When a (101) slab of FePd<sub>3</sub> (I4/mmm, tetragonal) (outermost layer a half layer of Fe, subsurface Pd) is calculated with DFT (r2SCAN), the directionally averaged tensile surface stress is 1.0 N/m. When the (001) surface of ZnMoO4 (P2/c) (ending in O over O and ZnMo) is calculated with DFT (r2SCAN), the directionally averaged tensile surface stress is -0.3 N/m. When a (110) slab of lacunar spinel AlV<sub>4</sub>S<sub>8</sub> (F-43m, cubic) (outermost layer S, subsurface S and V) is calculated with DFT (r2SCAN), the directionally averaged tensile surface stress is -0.2 N/m. When the (11-1) surface of YTaO4 (P21/c) (ending in O over O and O) is calculated with DFT (r2SCAN), the directionally averaged tensile surface stress is 1.3 N/m. We ran DFT (r2SCAN) on a (210) slab of ZrPtSi (Pnma, orthorhombic) (outermost layer Si, subsurface Zr) and found that its directionally averaged tensile surface stress is 2.3 N/m. When the (210) surface of NbCoAs (Pnma) (ending in As over Nb) is calculated with DFT (r2SCAN), the directionally averaged tensile surface stress is 2.8 N/m. When a (110) slab of TbCrO<sub>4</sub> (I4<sub>1</sub>/amd, tetragonal) (outermost layer 2 O, subsurface TbCr, pattern: 1 of 2 that end so) is calculated with DFT (r2SCAN), the directionally averaged tensile surface stress is 1.4 N/m. We ran DFT (r2SCAN) on a (010) slab of Cu<sub>5</sub>Zn<sub>2</sub>Ga<sub>2</sub> (C2/m, monoclinic) (outermost layer Cu<sub>5</sub>Zn<sub>2</sub>Ga<sub>2</sub>, subsurface Cu<sub>5</sub>Zn<sub>2</sub>Ga<sub>2</sub>) and found that its directionally averaged tensile surface stress is 1.8 N/m. We ran DFT (r2SCAN) on a (100) slab of HfTaC<sub>2</sub> (P4/mmm, tetragonal) (outermost layer a half layer of TaC, subsurface HfC) and found that its directionally averaged tensile surface stress is 0.6 N/m. We ran r2SCAN+rVV10 on the (10-13) surface of InGeTe3 (P-31m) (ending in Te over Te, half a plane of Ge, Te, In, Te and Te) and found that its directionally averaged tensile surface stress is 0.2 N/m. When a (100) slab of orthorhombic AgF<sub>2</sub> (outermost layer a half layer of Ag, subsurface F) is calculated with DFT (r2SCAN), the directionally averaged tensile surface stress is -1.0 N/m. When the (012) surface of Sb8Se9S3 (P-1) (ending in SeS over 4 Sb) is calculated with r2SCAN+rVV10, the directionally averaged tensile surface stress is 0.1 N/m.